Calculated properties

Formula  Symmetry  Functional  Atomic volume [A^3/atom]
CsRbV₂N₄  #216  r2SCAN  17.7